Calculated properties

Task: estimate the r2SCAN result for the (101) face of BiClO2Zn (P4mm).
Answer: surface energy γ 0.56 J/m2

Task: estimate the r2SCAN result for the (110) face of AgAlBLiS4 (I-4).
Answer: surface energy γ 0.75 J/m2

Task: estimate the r2SCAN result for the (101) face of α-diplatinum silicide.
Answer: surface energy γ 1.41 J/m2

Task: estimate the r2SCAN result for the (111) face of Hf15NiO32 (P1) (non-spin-polarized) (remark: may be polar).
Answer: surface energy γ 1.48 J/m2